Computed values

When a (100) slab of SrS2 (space group I4/mcm) (outermost layer a half layer of Sr, subsurface S) is calculated with r²SCAN, the mean in-plane tensile surface stress is 0.8 N/m. When the (201) surface of Zr5Ni4Al (space group P4/m) (ending in 2 Ni over Zr) is calculated with r²SCAN, the mean in-plane tensile surface stress is 1.7 N/m. We ran r²SCAN on the (0001) surface of Zn4Ta2O9 (space group P-3c1) (ending in Zn over 3 O) and found that its mean in-plane tensile surface stress is -2.6 N/m. When a (110) slab of ordered Hf0.5Zr0.5O2 (space group I4_1md) (outermost layer 2 O, subsurface HfZr) is calculated with r²SCAN, the mean in-plane tensile surface stress is 0.7 N/m. When a (10-10) slab of SnGa2Au2 (space group P6_3/mmc) (outermost layer a half layer of Sn, subsurface AuGa) is calculated with r²SCAN, the mean in-plane tensile surface stress is -0.8 N/m. When the (100) surface of Hf5AlSn2 (space group I4/mcm) (ending in Hf over Sn) is calculated with r²SCAN, the mean in-plane tensile surface stress is 1.7 N/m. When a (110) slab of V2CrS4 (space group C2/m) (outermost layer S, subsurface V) is calculated with r²SCAN, the mean in-plane tensile surface stress is 0.9 N/m. We ran r²SCAN on a (0001) slab of La5Ge3 (space group P6_3/mcm) (outermost layer a half layer of La, subsurface La3Ge3) and found that its mean in-plane tensile surface stress is 0.5 N/m.